Compound  Space group  Case  Functional  Calculated electronic band gap [eV]  experimental value
Se (elemental selenium)  Pm-3m  under biaxial strain of +3.6% in the (001) plane, other dimensions fixed  PBEsol  0.0  unstrained Se (P3121): band gap 1.8 eV (0 K)
HfMoN2  P-6m2  (0001) plane strained biaxially by -2%  PBE  0.0  -
rock salt stannous telluride  -  ε_[110] = +2.4%, uniaxial  vdW-DF-cx  0.0  unstrained SnTe (NaCl type, Fm-3m): band gap 0.18 eV (300 K)
PbHfN2  P4/nmm  -  HSE06  1.3  -